DFT results

r2SCAN+rVV10 predicts that an ultrathin sheet of FePd₂O₆ [P3̄1m] (1-layer slab) has a mean distance to the nearest neighbour of 1.960 Å, a height between the outermost atoms of 1.931 Å and a lattice constant a of 5.193 Å.

r2SCAN+D3(BJ) gives an ultrathin sheet of copper peroxide (CuO₂) [R3̄m] (1-layer slab) a mean distance to the nearest neighbour of 1.911 Å, a height between the outermost atoms of 1.860 Å and a lattice constant a of 2.892 Å.